Calculated properties

When CaLa2SnO6 [P21/c] is calculated with r²SCAN, the r2SCAN electronic dielectric constant is 4.16.